Computed values

compound & method & remark & Nb-C distance in the transition state (breaking bond) [Å] & C-H distance in the transition state (forming bond) [Å] & magnitude of the transition state's imaginary frequency (rigid slab) [cm-1] & net Bader charge on the adsorbate in the transition state [e] & zero-point correction to the forward barrier [eV] \\
\hline
reaction NbCp(CO)4* + H* → Nb(CO)4* + CpH* on Si-terminated NbSi2(10-12) & rev-vdW-DF2 & the saddle is only one stage's, and another may be higher; the barrier may be far too high, as the path may not begin at the reactant's lowest pose; DFT didn't follow the whole path & 2.52 & 1.71 & 1043 & -1.56 & -0.11 \\